Simulation summary

Calculations on magnesium metaborate (#87) with r²SCAN0 yield a calculated energy band gap of 7.54 eV.
Calculations on CaZn2S3 (C2/m) with DFT-LDA yield a calculated energy band gap of 1.49 eV.
With HSE06 hybrid DFT, we obtain for Ge₃Ru₈SnZr₄ (#221) a calculated energy band gap of 0.62 eV.
With optB88-vdW, we obtain for Ge₂SSe₂Sn (#44) a calculated energy band gap of 0.00 eV.